DFT results

The recoil ejection of MoCl from the surface of monolayer of MoS2, then modified (S replaced by Cl: 1.4 per nm²) (kick along the outward normal to the group MoCl as a whole with ligands that it shared with its neighbours, which has 5 Mo-S and 2 Cl-Mo bonds to the surface and whose Mo lies 1.77 Å below the highest atom, 1.40 nm² cell at 0 K, one trajectory after a recoil of 15.32 eV) was studied in r²SCAN molecular dynamics, where its local moment μ(MoCl) (within atomic spheres, t = 119.5 fs) equals 2.80 μB, its local moment μ(MoCl) (within atomic spheres, t = 145.48 fs) equals 3.61 μB, its local moment μ(MoCl) (within atomic spheres, t = 170.59 fs) equals 3.79 μB, its local moment μ(MoCl) (within atomic spheres, t = 203.83 fs) equals 3.82 μB, its local moment μ(MoCl) (within atomic spheres, t = 242.3 fs) equals 4.02 μB and its local moment μ(MoCl) (within atomic spheres, t = 289.01 fs) equals 3.84 μB.